Formula	Symmetry	Case	Theory	Remark	Result
BaVAs<sub>2</sub>O<sub>8</sub>	C2/m	(001) plane strained biaxially by -0.5%	DFT-HSE06	-	largest local spin magnetic moment μ<sub>spin</sub> 0.984 μB
SrReF<sub>6</sub>	R-3m	lattice fixed to that of BaReF<sub>6</sub>	DD-RSH-CAM	-	largest local spin magnetic moment μ<sub>spin</sub> 1.910 μB
Co2CrGaO6	R3	+1.6% biaxial strain in the (0001) plane, other dimensions held	WC	-	largest local spin magnetic moment μ<sub>spin</sub> 2.477 μB
La<sub>6</sub>IrO<sub>12</sub>	R-3	(0001) plane strained biaxially by +1%	DFT-HSE06	doubtful: the run may have ended in a false, metastable or unconverged electronic or spin state	largest local spin magnetic moment μ<sub>spin</sub> 0.610 μB; median optical transition energy 6.482 eV
Ag3CeSb2	P-3m1	-	mTASK	-	largest local spin magnetic moment μ<sub>spin</sub> 0.995 μB
FeO<sub>2</sub>Br	C2/m	lattice fixed to that of FeO<sub>2</sub>I	DFT-HSE06	-	largest local spin magnetic moment μ<sub>spin</sub> 4.210 μB
NpOI	P4/nmm	-	LDA+U	-	largest local spin magnetic moment μ<sub>spin</sub> 3.375 μB
Mg<sub>2</sub>MoInO<sub>6</sub>	R3	(0001) plane strained biaxially by -1%	SCAN	-	largest local spin magnetic moment μ<sub>spin</sub> 0.856 μB
HfVPb<sub>3</sub>S<sub>10</sub>	P3m1	-	HSE06+D3(BJ)	-	largest local spin magnetic moment μ<sub>spin</sub> 1.271 μB
Tl<sub>2</sub>MnSiS<sub>4</sub>	I-42m	lattice fixed to that of Tl<sub>2</sub>MnSiSe<sub>4</sub>	WC	-	largest local spin magnetic moment μ<sub>spin</sub> 4.186 μB
SrRuTeO6	P312	-2.25% biaxial strain in the (0001) plane, other dimensions held	DFT-r2SCAN	-	largest local spin magnetic moment μ<sub>spin</sub> 1.277 μB; strain energy 16.38 meV/atom; mean in-plane stress σ<sub>∥</sub> (positive = tensile) -8.594 GPa
NiCu3O6	Cmmm	-	DFT-HSE06	-	largest local spin magnetic moment μ<sub>spin</sub> 1.092 μB